monoclinic hafnium dioxide (space group P21/c), Ti(i), charge -1, spin 1/2, about C1 symmetry, nucleus: Hf with 7 O at 2.03 to 2.27 Å, 5.09 Å from the atom with the most spin by PBEsol on HSE06 geometries (remark: hardly checked against measurements for such a metal; the orbital term is left out, and may be large; the isotropic part lacks core polarization) -> isotropic ¹⁷⁷Hf hyperfine coupling a 9.51 MHz, axial ¹⁷⁷Hf hyperfine coupling b (A∥ = a + 2b) -0.23 MHz
hafnium orthosilicate (space group I41/amd), v(Si)–v(O) pair, charge -1, spin 1/2, about C1 symmetry, nucleus: Hf with 8 O at 1.92 to 2.37 Å, 4.48 Å from the atom with the most spin by PBEsol on HSE06 geometries (remark: this charge is never the stable one; the isotropic part lacks core polarization) -> isotropic ¹⁷⁷Hf hyperfine coupling a 15.0 MHz, axial ¹⁷⁷Hf hyperfine coupling b (A∥ = a + 2b) 1.98 MHz
HZO (space group Pc), H(i)–F(O) pair, polar orthorhombic phase, Hf and Zr in alternate (001) planes, charge +1, spin 1/2, on the O site with 1 Hf and 2 Zr at a mean 2.11 Å, about C1 symmetry, nucleus: Hf with 7 O at 2.05 to 2.24 Å, 3.4 Å from the atom with the most spin by PBEsol on HSE06 geometries (remark: hardly checked against measurements for such a metal; this charge is never the stable one; the isotropic part lacks core polarization) -> isotropic ¹⁷⁷Hf hyperfine coupling a 23.7 MHz, axial ¹⁷⁷Hf hyperfine coupling b (A∥ = a + 2b) -0.96 MHz